WRhPtNi [I-4m2], (100) surface, 5.7 Å film; vdW-DF; average DOS within approximately ±0.2 eV of the Fermi level: 1.153 states/eV per atom
SrTiSn3 [P63/mmc]; HISS; average DOS within approximately ±0.2 eV of the Fermi level: 0.342 states/eV per atom
NbV2Mo [P4/mmm, No. 123], (110) face, 6.5 Å thick film; HSE06 hybrid DFT; average DOS within approximately ±0.2 eV of the Fermi level: 1.003 states/eV per atom
MgZn2 [C2/c, No. 15], (001) face, 4.8 Å thick film; DFT-LDA; average DOS within approximately ±0.2 eV of the Fermi level: 0.443 states/eV per atom
MgMnAu2 [Fm-3m, No. 225], (110) face, 9.0 Å thick film; r2SCAN meta-GGA (remark: doubtful); average DOS within approximately ±0.2 eV of the Fermi level: 0.420 states/eV per atom
La4Sn2O [I4/mmm]; r2SCAN meta-GGA; average DOS within approximately ±0.2 eV of the Fermi level: 1.148 states/eV per atom
Pd3AgTe [P21/m, No. 11], (010) face, 4.7 Å thick film; DFT (PBEsol); average DOS within approximately ±0.2 eV of the Fermi level: 0.666 states/eV per atom
VCrRuGa [F-43m, No. 216]; r2SCAN meta-GGA (remark: doubtful); average DOS within approximately ±0.2 eV of the Fermi level: 0.506 states/eV per atom; Fermi velocity averaged over the Fermi surface: 2.977 10⁵ m/s; spin polarisation near the Fermi level: -92.82 %; maximum local spin moment: 2.771 μB
FeRh2Pt [I-4m2], (100) surface, 7.6 Å film; vdW-DF-C09; average DOS within approximately ±0.2 eV of the Fermi level: 1.301 states/eV per atom; spin polarisation near the Fermi level: -3.81 %; maximum local spin moment: 3.265 μB
Ta2NiAl3 [P63/mmc], (10-10) surface, 4.4 Å film; DFT-LDA; average DOS within approximately ±0.2 eV of the Fermi level: 0.898 states/eV per atom
Ti4RuFe3 [P4/mmm, No. 123], (110) face, 4.2 Å thick film; DFT (PBEsol); average DOS within approximately ±0.2 eV of the Fermi level: 1.234 states/eV per atom
YAuAgIn [F-43m]; TM; average DOS within approximately ±0.2 eV of the Fermi level: 0.366 states/eV per atom; Fermi velocity averaged over the Fermi surface: 7.304 10⁵ m/s
RuCo3Cu [R3m, No. 160], (11-20) face, 5.1 Å thick film; r2SCAN meta-GGA; average DOS within approximately ±0.2 eV of the Fermi level: 0.833 states/eV per atom; spin polarisation near the Fermi level: -40.66 %; maximum local spin moment: 2.018 μB
Ca2Cu2Si [C2/c, No. 15]; HSE06 hybrid DFT; average DOS within approximately ±0.2 eV of the Fermi level: 0.187 states/eV per atom
MnRh2Al3 [P4/mmm, No. 123]; HSEsol; average DOS within approximately ±0.2 eV of the Fermi level: 0.226 states/eV per atom; spin polarisation near the Fermi level: 17.15 %; maximum local spin moment: 3.342 μB
NbFeGe [Pnma, No. 62], (100) face, 12.5 Å thick film; vdW-DF; average DOS within approximately ±0.2 eV of the Fermi level: 0.866 states/eV per atom
KRuPb2O6 [P21/c, No. 14], (010) face, 9.4 Å thick film; HSE06 hybrid DFT; average DOS within approximately ±0.2 eV of the Fermi level: 0.065 states/eV per atom; maximum local spin moment: 1.513 μB
Ir3Rh2 [I4/mmm], (110) surface, 5.7 Å film; r²SCAN+SOC; average DOS within approximately ±0.2 eV of the Fermi level: 1.317 states/eV per atom
Ca3WN3 [P63/m, No. 176], (0001) face, 12.5 Å thick film; HSE06 hybrid DFT; average DOS within approximately ±0.2 eV of the Fermi level: 0.195 states/eV per atom
RuCoCuAl [F-43m], (110) surface, 4.1 Å film; HISS; average DOS within approximately ±0.2 eV of the Fermi level: 0.362 states/eV per atom; spin polarisation near the Fermi level: -6.52 %; maximum local spin moment: 2.038 μB
Rb2TiF5 [Immm, No. 71], (010) face, 6.3 Å thick film; PBEsol+SOC; average DOS within approximately ±0.2 eV of the Fermi level: 0.531 states/eV per atom; maximum local spin moment: 0.812 μB; maximum absolute site-resolved orbital moment m_orb: 0.031 μB
RhPt2Ni2Al5 [P4/mmm, No. 123], (110) face, 4.2 Å thick film; HSE06 hybrid DFT; average DOS within approximately ±0.2 eV of the Fermi level: 0.405 states/eV per atom
Au3Cu2Ge [P4/mmm], (110) surface, 4.4 Å film; HSE12+SOC (remark: doubtful); average DOS within approximately ±0.2 eV of the Fermi level: 0.227 states/eV per atom
Cu2PSe4 [I-42m, No. 121], (101) face, 4.8 Å thick film; HISS; average DOS within approximately ±0.2 eV of the Fermi level: 0.466 states/eV per atom
Zr2S3 [R-3, No. 148], (11-20) face, 9.2 Å thick film; HSE06 hybrid DFT; average DOS within approximately ±0.2 eV of the Fermi level: 0.259 states/eV per atom
SrLaPt2As2 [P-3m1], (11-20) surface, 8.6 Å film; DFT (PBEsol); average DOS within approximately ±0.2 eV of the Fermi level: 0.809 states/eV per atom
Au3Ag2Sn2 [C2/m, No. 12]; DFT (PBEsol); average DOS within approximately ±0.2 eV of the Fermi level: 0.356 states/eV per atom; shear modulus (VRH average): 15.13 GPa; aggregate Young's modulus Y (VRH): 43.06 GPa; Hill-averaged Poisson ratio: 0.423; longitudinal acoustic velocity (polycrystalline average): 2.950 km/s; transverse sound velocity vt of the polycrystalline aggregate: 1.079 km/s
Mg3Y3Au2Ga [P-62m, No. 189], (10-10) face, 13.1 Å thick film; HSE06 hybrid DFT; average DOS within approximately ±0.2 eV of the Fermi level: 0.551 states/eV per atom
Nb8In [I4/mmm, No. 139]; rMS-RPBEl; average DOS within approximately ±0.2 eV of the Fermi level: 1.030 states/eV per atom
Ti2Ru5Al3 [P2/m, No. 10], (110) face, 8.3 Å thick film; HSE06 hybrid DFT; average DOS within approximately ±0.2 eV of the Fermi level: 0.268 states/eV per atom
MnFe2Ni [I4/mmm, No. 139], (100) face, 5.2 Å thick film; HSE06 hybrid DFT; average DOS within approximately ±0.2 eV of the Fermi level: 0.206 states/eV per atom; spin polarisation near the Fermi level: 6.54 %; maximum local spin moment: 4.107 μB
AlNbC2 [R-3m, No. 166], (11-20) face, 9.3 Å thick film; DFT (PBEsol); average DOS within approximately ±0.2 eV of the Fermi level: 0.331 states/eV per atom